- cubic CoSi (cobalt monosilicide) [P213], free-standing (110) nanofilm (thickness 0.62 nm), 12 atomic layers, Si-terminated on both faces and cut 0.58 Å above the next Co/Si layer, ordered H adlayer of 3.7 atoms/nm² on the top face, 300 K, current along [001]: DFT-r2SCAN (remark: not checked against measurements; magnetic here, unlike the bulk, perhaps spuriously; functionals differ widely on its moments) ballistic conductance per width 1.38 G₀/nm, ballistic conductance per cross-sectional area 0.173 ×10¹⁵ S/m², ratio to the bulk's ballistic conductance per area 2.63, ratio to the bulk's conductivity (at the same constant relaxation time) 4.75, share of the ballistic conductance in the majority spin channel 100 %, ratio to the clean film's ballistic conductance (along the same crystal direction) 0.784
- V atom dissolved interstitially in amorphous Ti47N33O20, inserted into the largest voids, then relaxed, average over sites: DFT-r2SCAN (remark: this method missed its lab check; a learned potential made the glass; single hops understate the barrier to diffusion) barrier of the easiest single hop 1.15 eV
- cubic Co (cobalt) [Fm-3m], Ag impurity on the (111) surface, unreconstructed vicinal (332), close-packed B-type steps (triangular microfacet), terrace width 11.3 Å, one Ag per 7.3 Å of step length, Ag adatom at an hcp terrace site: DFT-PBEsol magnetic moment of Ag 0.0 μB
- amorphous In-Ga oxide (In:Ga = 1:1), O atom (bonded to 1 In and 2 Ga; 3.43 Å from the defect) at an O vacancy (charge +2; the missing O was bonded to 1 In and 2 Ga; nearest metals Ga at 1.7 Å, Ga at 1.8 Å, In at 2.1 Å, Ga at 2.9 Å and Ga at 3.2 Å): DFT-r2SCAN (remark: such values missed their lab check; a learned potential made the glass; includes a lasting rearrangement of the glass) quadrupole coupling C_Q of ¹⁷O 5.96 MHz, field-gradient asymmetry η 0.39
- wet-etch reaction in which liquid water breaks the Si-Si bond of silicon modeled as a SiF3-SiH2F cluster, microsolvated by 3 additional waters, in pure water, associative channel: ωB97M-V/SMD//B3LYP-D4 (remark: this method missed its lab check) electronic energy of the reactant complex relative to the separated reactants -45.7 kJ/mol, electronic energy of the first transition state relative to the separated reactants (Si-O forms and H transfer) -4.7 kJ/mol, electronic energy of the intermediate relative to the separated reactants (adduct) -55.9 kJ/mol, electronic energy of the second transition state relative to the separated reactants (Si-Si breaks and 3 H transfers) 33.2 kJ/mol, electronic energy of the product complex relative to the separated reactants -144.8 kJ/mol
- wurtzite GaN [P63mc], interstitial Mg, charge +2: PBEsol (partly with r2SCAN force constants) + T-matrix (remark: not checked against measurements; the defect's scattering is probably a little low; a charged defect's resonance can depend on the cell's size) lowest resonant phonon-scattering frequency (sharp or broad, from the scattering phase shifts) 3.8 THz
- orthorhombic RhSi (rhodium silicide) [Pnma], solute Al atoms, chemical-potential range limited by precipitation of the pure elements or by vacancies forming spontaneously, without other compounds as competing phases: RPBE on r2SCAN geometries (remark: the same calculation in r2SCAN missed its lab check) equilibrium activation energy of diffusion by Si vacancies, from its most stable site (Rh-rich) 2.00 eV, equilibrium activation energy of diffusion by Si vacancies, from its most stable site (Si-rich) 3.70 eV
- trigonal yttrium oxyfluoride, Au interstitial (Au_i): r2SCAN with HSE06 band edges (remark: a lower state may be missing; spin-orbit coupling matters here, and is left out; less sure for a partly filled d or f shell; an unsure finite-size correction; the carriers may be the host's own; a charge may not be stable; the host's gap may be too narrow) transition level above valence band (+4/+3) 0.48 eV, transition level below conduction band (+4/+3) 6.16 eV
- B2H6 adsorbed on bare Al(111), coverage 0.91 per nm², intact: r2SCAN+rVV10 (remark: some Bader basins are ill defined) net Bader charge on the adsorbate -0.06 e
- Ru(dmbd) adsorbed on Ru/Si-terminated CsCl-type RuSi(110) precovered with 14.4 Si per nm², 0.97 nm² cell, dmbd: 2,3-dimethylbutadiene: RPBE//rev-vdW-DF2 (remark: the same calculation in rev-vdW-DF2 missed its lab check on clean surfaces) formation energy (against Ru(s), CH4(g) and H2(g)) 5.43 eV, change in adsorption energy from the clean surface (positive if weaker) -1.29 eV
- MgF2(110), ligand transfer F* + GaCl3 → Cl* + GaFCl2, which hands Cl to a top Mg atom (originally bonded to 5 F), 1.58 nm² cell: RPBE//r2SCAN+rVV10 (remark: not checked against measurements; the ligand ends on another atom) reaction energy (from the separated reactants to the separated products) 0.85 eV
- hydroxylated α-Al2O3(0001) termination with 15.3 μ-OH/nm², surface O atom (bonded to 2 Al, and to Al of the adsorbate; level with the adsorbate-free surface's top heavy atom) beside the adsorbed product of the step O-AlMeCl* + O3 → O-AlCl(CH2-OOOH)* (earlier: AlMe2Cl monomer binds at O-H and loses Me as CH4), coverage = 0.73/nm2: r2SCAN on r2SCAN+rVV10 geometries (remark: the product may have lower forms) Bader charge of O (ground state) -1.65 e, Bader charge of O (with the core hole, counting its charge) -0.93 e
- the reaction AlI* → Al* + I* on Al/Rh-terminated RhAl(110) precovered with 7.9 P per nm², 1.01 nm² cell: optB88-vdW//rev-vdW-DF2 (remark: the same calculation in rev-vdW-DF2 missed its lab check on clean surfaces' barriers; the surface itself rearranges; the layer rearranges into a lower form than its reference; the layer has a lower arrangement that the search missed; counts from the reactant's rearranged layer; the search may have missed a lower arrangement of the layer) activation barrier from the adsorbed reactant 1.43 eV
- pristine W(110) surface, reaction ZnEt* → Zn* + Et* (further dissociation; following ZnEt2 → ZnEt* + Et*; the grafted Zn is bonded to three W of the surface), 1.13 nm² supercell: r2SCAN+rVV10 zero-point correction to the reaction energy -0.04 eV
- protolytic elimination of HCl from GeCl4 + PH3 to form GeCl3PH2 in the gas phase: ωB97X-D3(BJ) Ge-Cl distance (reacting bond in the first reactant) 2.11 Å, Ge-Cl Mayer bond order (reacting bond in the first reactant) 1.12, Hirshfeld charge on the Ge in the first reactant 0.42 e, H-P distance (reacting bond in the second reactant) 1.42 Å, H-P Mayer bond order (reacting bond in the second reactant) 0.98
- bare NiAl(110), ordered monolayer of the alcohol C18H38O (R-OH → RO* + ½ H2, R = octadecyl), 3.46 molecules per nm², 2 per cell: BEEF-vdW on rev-vdW-DF2 geometries (remark: not checked against measurements) reaction energy per molecule (from the uncoated surface and the gas, negative if favourable) -1.96 eV, work function of the uncoated surface 4.89 eV
- SiH2I(ads) on NbSi2(10-12) (Si-term., 7.8 CH3O/nm² preadsorbed), supercell area of 1.53 nm²: rev-vdW-DF2 (remark: the surface itself rearranges; the layer rearranges into a higher form than its reference, and a lower one may exist; an adsorbed state may be short-lived) net Bader charge on the adsorbate -0.79 e, work function change on adsorption 0.44 eV, highest harmonic wavenumber of the adsorbate 1473 cm-1
- tetragonal (P42/nmc) Hf0.5Zr0.5O2 with Y on 9.38% of the cation sites and V on 9.38% of the cation sites, stress-free, one quasi-random Hf13Zr13Y3V3O64 cell: HSE06 on r2SCAN+rVV10 geometries (remark: not checked against measurements; the polar phase is strongly distorted) highest filled level relative to the polar Pca21 phase's (aligned at the anions) 0.04 eV, lowest empty level relative to the polar Pca21 phase's (aligned at the anions) 0.14 eV
- Si3H8(ads) on NiSi2(111) (Si-term., 5.2 CH2CHCH2/nm² preadsorbed), supercell area of 1.15 nm²: rev-vdW-DF2 (remark: this method missed its lab check on clean surfaces; the surface itself rearranges; the layer has a lower arrangement that the search missed; the search may have missed a lower arrangement of the layer) adsorption energy (negative if bound) -0.51 eV, change in adsorption energy from the clean surface (positive if weaker) 0.02 eV
- the aqueous cleavage of the Si-F bond of Si(OH)3-F by OH⁻, no further explicit waters, etchant at 1 mol/L, associative path: ωB97M-V/C-PCM//B3LYP-D4 (remark: this method missed its lab check; with so few waters the separated reactants lie too high, so the etchant seems too reactive) Gibbs energy of the reactant complex relative to the separated reactants (25 °C) -88.1 kJ/mol, Gibbs energy of the first transition state relative to the separated reactants (Si-O forms and H transfer, 25 °C) -35.5 kJ/mol, Gibbs energy of the intermediate relative to the separated reactants (adduct, 25 °C) -96.1 kJ/mol, Gibbs energy of the second transition state relative to the separated reactants (Si-F breaks, 25 °C) -79.1 kJ/mol, Gibbs energy of the product complex relative to the separated reactants (25 °C) -94.1 kJ/mol
- monoclinic HfO2 [P21/c], Ba on Hf's site next to Ta on Hf's site, charge 0, spin 1/2, about C1 symmetry, nucleus: O with 3 Hf at 2.05 to 2.12 Å, 2.67 Å from the atom with the most spin: DFT-HSE06 (remark: this charge is never the stable one) principal ¹⁷O hyperfine value (smallest in size) -1.93 MHz, principal ¹⁷O hyperfine value (middle in size) -2.06 MHz, principal ¹⁷O hyperfine value (largest in size) -13.9 MHz, core-polarization part of the isotropic ¹⁷O hyperfine coupling 3.10 MHz
- initially bare tetragonal SrTiO3(001), SrO-ended, after replacing 9.9 O per nm² by S, 1.21 nm² supercell: r2SCAN+rVV10 (remark: from a provisional projection; the slab may be too thin; this coverage is unstable against its neighbours, or a lower structure was missed) mean S-Ti ICOHP (added S bonded to 4 Sr and 1 Ti) -3.06 eV, mean S-Ti bond order ICOBI (added S bonded to 4 Sr and 1 Ti) 0.72, mean S-Sr ICOHP (added S bonded to 4 Sr and 1 Ti) -1.11 eV, mean S-Sr bond order ICOBI (added S bonded to 4 Sr and 1 Ti) 0.15
- reaction NiH(tmeda)Cl* → Ni(tmeda)Cl* + H* on Al-terminated Ni2Al3(10-11), tmeda: tetramethylethylenediamine: harmonic transition-state theory on r2SCAN+rVV10//rev-vdW-DF2 (remark: the same calculation in rev-vdW-DF2 missed its lab check on barriers) log10 of the forward rate constant in s⁻¹ (200 °C) 7.4, log10 of the forward rate constant in s⁻¹ (300 °C) 8.5, log10 of the forward rate constant in s⁻¹ (400 °C) 9.2, log10 of the backward rate constant in s⁻¹ (300 °C, per site at unit coverages) 8.1
- Ga dangling bond (backed by two As and one O) with added F near the interface of Al2O3 on Ga-terminated GaAs(001), GaAs side of interface 2 with Al2O3 (lower GaAs(001) face, cation-terminated), distance 0.5 Å: DFT-r2SCAN (remark: one site in one model; the site was built around H, so may be tight; a lower structure may be missing; not checked against measurements) passivation reaction energy (negative if exothermic) exchanging atoms with F2 molecules (Fermi level at mid-gap of GaAs) -4.67 eV, passivation reaction energy (negative if exothermic) from HF, releasing 1/2 H2 (Fermi level at mid-gap of GaAs) -1.86 eV